First-principles data

- InN3Sc2 (P-3m1), +2% [0001] uniaxial strain: LDA me* 0.50 m₀
- cubic F3KZn, +2% [001] uniaxial strain: PBE me* 0.45 m₀
- AlBN2 (Pmm2), P = 4.5 GPa: rev-vdW-DF2 me* 0.44 m₀
- Al2GaIn2Sb5 (Cm): PBE+D3(BJ) me* 0.03 m₀
- AgBO2 (I-42d): PBE me* 0.47 m₀
- ordered Ga0.75Al0.25N (Pm): PBE me* 0.21 m₀
- Sc2InGaO6 (Cm), +1.5% uniaxial strain along [010]: PBE me* 0.44 m₀
- HfSe2, two-dimensional structure: r²SCAN me* 0.37 m₀
- ordered Ge1.5Si1.5N4 (P-6), (0001)-plane biaxial strain: -2%: PBE me* 0.39 m₀
- BiGe2SbTe5 (P3m1): rev-vdW-DF2 me* 0.12 m₀
- HfO8TiZr2 (Pmm2): PBE (remark: doubtful) me* 2.94 m₀
- AlB2N3 (R32): rVV10 me* 0.86 m₀